Calculated properties

crystal, system, method, remark, result
"Ce-substituted Pca2₁ HfO2, 6.25% of cation sites", "(001) film at -3% biaxial strain, one quasi-random Hf30Ce2O64 cell, uniform polarization reversal with oxygen crossing the cation planes, through Pbcm", HSE06 on r²SCAN+rVV10 geometries, not checked against measurements, ferroelectric switching energy barrier 135.3 meV per formula unit
CH3N(CH2)CH2C(CH2)O(ads) → CH2N(CH2)CH2C(CH2)O(ads) + H(ads) on the Cu(111) surface, -, RPBE//rev-vdW-DF2, -, activation energy from the adsorbed reactant 0.80 eV